{"formula": "Ru2Rh", "sg": "C2/c", "case": "(001) surface, 6.4 Å film", "xc": "PBE", "remark": "doubtful: it includes the strain energy of another functional's geometry", "surface energy σ [J m⁻²]": 2.43}
{"formula": "InGa2PSb2", "sg": "No. 156", "case": "(11-20) slab, film thickness 6.5 Å", "xc": "PET-MAD-S 1.6 (machine-learned potential)", "surface energy σ [J m⁻²]": 0.48}
{"formula": "CsAgCl2", "sg": "No. 63", "case": "(001) slab, film thickness 5.8 Å", "xc": "PBE", "surface energy σ [J m⁻²]": 0.11}
{"formula": "cubic ZrN", "case": "(001) slab, film thickness 9.1 Å", "xc": "r2SCAN", "surface energy σ [J m⁻²]": 1.62}
{"formula": "ordered Mg0.75Zn0.25O", "sg": "No. 123", "case": "(110) slab, film thickness 4.3 Å", "xc": "PBE", "surface energy σ [J m⁻²]": 0.80}
{"formula": "bcc Fe", "sg": "No. 229", "case": "(001) slab, film thickness 12.7 Å", "xc": "EAM (force field)", "surface energy σ [J m⁻²]": 2.46, "experiment": "Fe (Im-3m): mean surface energy 2 J/m² (rounded value)"}
{"formula": "Sb2POCl", "sg": "No. 129", "case": "(100) slab, film thickness 3.9 Å", "xc": "PBE+D3(BJ)", "remark": "doubtful: it includes the strain energy of another functional's geometry", "surface energy σ [J m⁻²]": 0.47}
{"formula": "cubic SrF2", "sg": "No. 225", "case": "(111) slab, film thickness 16.6 Å", "xc": "PBE+D4", "remark": "doubtful: it includes the strain energy of another functional's geometry", "surface energy σ [J m⁻²]": 0.41, "experiment": "surface energy 0.356 J/m² (single crystal, (111) face, cleavage)"}
{"formula": "WHfO4", "sg": "No. 47", "case": "(010) slab, film thickness 10.3 Å", "xc": "PET-OMAD-S (machine-learned potential)", "surface energy σ [J m⁻²]": 1.46}
{"formula": "PtNi3Al4", "sg": "No. 65", "case": "(100) slab, film thickness 5.8 Å", "xc": "PBEsol", "surface energy σ [J m⁻²]": 2.30}
{"formula": "Hf2S", "sg": "No. 194", "case": "(10-10) slab, film thickness 8.8 Å", "xc": "PBE", "surface energy σ [J m⁻²]": 2.04}
{"formula": "cubic Li3Sb", "case": "(110) slab, film thickness 9.3 Å", "xc": "optB88-vdW", "remark": "doubtful: it includes the strain energy of another functional's geometry", "surface energy σ [J m⁻²]": 0.64}
{"formula": "TiGa3", "sg": "No. 221", "case": "(111) slab, film thickness 6.8 Å", "xc": "r2SCAN", "surface energy σ [J m⁻²]": 0.67}
{"formula": "Ta2O5", "sg": "No. 65", "case": "(010) slab, film thickness 6.5 Å", "xc": "SevenNet-0 (machine-learned potential)", "surface energy σ [J m⁻²]": 0.61}
{"formula": "Heusler LuCu2In", "case": "(110) slab, film thickness 9.3 Å", "xc": "PBE+D3(BJ)", "remark": "doubtful: it includes the strain energy of another functional's geometry", "surface energy σ [J m⁻²]": 1.73}
{"formula": "ordered Sb2Se1.5Te1.5", "sg": "No. 12", "case": "(010) slab, film thickness 6.2 Å", "xc": "PET-OMat-S (machine-learned potential)", "surface energy σ [J m⁻²]": 0.36}
{"formula": "chalcopyrite CuInSe2", "sg": "I-42d", "case": "(110) surface, 6.1 Å film", "xc": "revPBE+D3", "remark": "doubtful: it includes the strain energy of another functional's geometry", "surface energy σ [J m⁻²]": 0.65}
{"formula": "ordered In0.6Ga0.2Al0.2P", "sg": "No. 44", "case": "(010) slab, film thickness 6.0 Å", "xc": "SevenNet-0 (machine-learned potential)", "surface energy σ [J m⁻²]": 0.61}
{"formula": "γ-Y2Si2O7", "case": "(010) slab, film thickness 5.4 Å", "xc": "rev-vdW-DF2", "remark": "doubtful: it includes the strain energy of another functional's geometry", "surface energy σ [J m⁻²]": 1.27}
{"formula": "ordered Zr0.5Ti0.5Si", "sg": "No. 31", "case": "(100) slab, film thickness 3.7 Å", "xc": "MACE-MPA-0 (machine-learned potential)", "surface energy σ [J m⁻²]": 1.85}
{"formula": "Rh2O3(II)-type In2O3", "case": "(100) slab, film thickness 8.0 Å", "xc": "PBE", "remark": "doubtful: it includes the strain energy of another functional's geometry", "surface energy σ [J m⁻²]": 1.02}
{"formula": "ordered NiGe0.5Si0.5", "sg": "No. 31", "case": "(100) slab, film thickness 6.8 Å", "xc": "MACE-MPA-0 (machine-learned potential)", "surface energy σ [J m⁻²]": 1.59}
{"formula": "wurtzite InN", "case": "(10-10) slab, film thickness 12.3 Å", "xc": "r2SCAN", "surface energy σ [J m⁻²]": 1.44}
{"formula": "ordered In0.5Al0.5Sb", "sg": "No. 160", "case": "(11-20) slab, film thickness 4.5 Å", "xc": "PBE", "surface energy σ [J m⁻²]": 0.35}
{"formula": "KYS2", "sg": "R-3m", "case": "(11-20) surface, 4.1 Å film", "xc": "PBE", "surface energy σ [J m⁻²]": 0.48}
{"formula": "Sn5Sb", "sg": "No. 8", "case": "(010) slab, film thickness 6.0 Å", "xc": "PBE", "surface energy σ [J m⁻²]": 0.20}
{"formula": "MgZrRuIn", "sg": "No. 99", "case": "(110) slab, film thickness 4.6 Å", "xc": "optB88-vdW", "remark": "doubtful: it includes the strain energy of another functional's geometry", "surface energy σ [J m⁻²]": 1.38}
{"formula": "CoCuAl", "sg": "No. 156", "case": "(11-20) slab, film thickness 4.0 Å", "xc": "PBE", "surface energy σ [J m⁻²]": 1.54}
{"formula": "RuNiSi2", "sg": "No. 31", "case": "(100) slab, film thickness 6.0 Å", "xc": "r2SCAN+rVV10", "remark": "doubtful: it includes the strain energy of another functional's geometry", "surface energy σ [J m⁻²]": 2.42}
{"formula": "PbGe5", "sg": "No. 12", "case": "(001) slab, film thickness 9.8 Å", "xc": "PET-OMat-S (machine-learned potential)", "surface energy σ [J m⁻²]": 0.83}
{"formula": "GaAl2P3", "sg": "No. 156", "case": "(11-20) slab, film thickness 3.9 Å", "xc": "PBEsol", "surface energy σ [J m⁻²]": 0.77}
{"formula": "TiSiGe", "sg": "No. 13", "case": "(001) slab, film thickness 12.0 Å", "xc": "PBEsol", "surface energy σ [J m⁻²]": 1.91}